Calculated properties

compound; space group; system; theory; remark; electron band mass [m0]
CH7N7O4; No. 7; +3.6% (001) biaxial strain, out-of-plane dimension fixed; r2SCAN+D3(BJ); doubtful; 7.33
hafnium titanium oxide Hf3TiO8; No. 65; constrained to the Hf3ZrO8 lattice; DFT-PBEsol; -; 1.41